DFT results

HSE06-D3(BJ)//r²SCAN+rVV10 run on α-cristobalite SiO2(101) surface with 4.9 single silanols/nm², etch step (*CH2)SiF2(CH3) + HF(g) + NH3(g) → *CH3 + NH3(g) + SiF3(CH3)(g) (HF breaking the last Si-C back bond, with NH3 as the proton's relay), A_cell = 1.63 nm² (remark: r2SCAN+rVV10 missed its lab check on barriers; a higher saddle may lie on the way; a lower adsorbed state, with the proton already passed, may exist; the saddle covers only a later part of the step) finished: activation energy from the adsorbed state = 1.57 eV
RPBE//r²SCAN+rVV10 run on Si(100)-(2×1), with one F on each dimer atom, etch step (*Si)2(*SiF)SnF + HF(g) → (*Si)2SnF2 + *SiHF (HF breaking the Sn-Si dimer bond; Sn in place of the reacting Si atom), 1.18 nm² cell (remark: r2SCAN+rVV10 missed its lab check on barriers) finished: activation energy from the adsorbed state = 1.16 eV, transition-state energy relative to the separated reactants = 1.18 eV, reverse activation energy = 1.18 eV